## rhombohedral GaAlSe3 (space group R3c), fixed InAlSe3 cell
DFT-PBE results
mean distance to the closest neighbouring atom: 2.642 Å
average distance from the Ga site to its 6 nearest neighbors: 2.703 Å

## TaWSe4, 2D sheet, uniaxial ε = +2.4% along the shortest lattice translation
DFT-r2SCAN results
work function φ: 5.46 eV

## CaFe2O4-type CaCo2O4, +0.5% [100] uniaxial strain
DFT-r2SCAN results
distance from Ca to its farthest first-shell neighbor: 2.439 Å
mean transverse strain ε_trans: -0.111 %

## tetragonal CdSn2ZnO4 (space group P4mm), fixed MgSn2ZnO4 cell
AM05 results
conduction-band effective mass: 0.36 mₑ

## trigonal CdMgSSe (space group P3m1)
DFT-PBE results
calculated E_g^dir: 1.510 eV

## rhombohedral InGaPAs (space group R3m), +3.6% isotropic strain within the (0001) plane
DFT-PBEsol results
E(ε) − E(0): 24.12 meV per atom
direction-averaged in-plane stress σ_ip (positive for tension): 4.348 GPa

## LaTaO4 (space group P2/c)
r2SCAN+rVV10 results
m_h* (harmonic average over directions): 1.885 mₑ

## cubic perovskite BaTiO3
DFT-HSE06 results
calculated E_g^dir: 3.111 eV
experiment: band gap = 3.41 eV (thermal gap from high-temperature equilibrium conductivity (above 600 C), conductivity minimum vs PO2)